crystal  case  functional  Seebeck coefficient at 600 K (doping 1e+18 per cm³) [μV/K]  Seebeck coefficient at 600 K (doping 1e+19 per cm³) [μV/K]  Seebeck coefficient at 600 K (doping 1e+20 per cm³) [μV/K]  Seebeck coefficient at 600 K (doping 1e+21 per cm³) [μV/K]
pyrochlore lutetium titanate  free carriers (electrons)  HSE06+SOC  -654  -457  -272  -137